Simulation summary

[G₀W₀@r2SCAN] Na2O7P2Pd in Imm2: calculated excess of the least direct gap over the band gap by G0W0, before the exciton = 0.20 eV
[G₀W₀@r2SCAN] O5TeTh in C2/c: calculated excess of the least direct gap over the band gap by G0W0, before the exciton = 0.26 eV
[G₀W₀@r2SCAN] baddeleyite-type NbON in P21/c: calculated excess of the least direct gap over the band gap by G0W0, before the exciton = 0.17 eV
[G₀W₀@r2SCAN] Li2Ti6O13 in C2/m: calculated excess of the least direct gap over the band gap by G0W0, before the exciton = 0.00 eV
[G₀W₀@r2SCAN] elpasolite cesium silver bismuth chloride: calculated excess of the least direct gap over the band gap by G0W0, before the exciton = 1.11 eV
[G₀W₀@r2SCAN] orthorhombic SrSnO3 in Pnma: calculated excess of the least direct gap over the band gap by G0W0, before the exciton = 0.06 eV
[G₀W₀@r2SCAN] F2Na2O5Ta2 in I41md: calculated excess of the least direct gap over the band gap by G0W0, before the exciton = 0.14 eV